Computed values

At the DFT-LDA level, SnSi2O6 (C222) shows an enthalpy of formation of -2.58 eV atom⁻¹. At the vdW-DF level, ZnTaO3 (Pm-3m) shows an enthalpy of formation of -2.26 eV atom⁻¹. At the r2SCAN+D3(BJ) level, SiAsCl (Ima2) (remark: doubtful: it includes the strain energy of another functional's geometry) shows an enthalpy of formation of -0.14 eV atom⁻¹. At the GGA-PBEsol level, NaTaS3 (R3c) shows an enthalpy of formation of -0.96 eV atom⁻¹.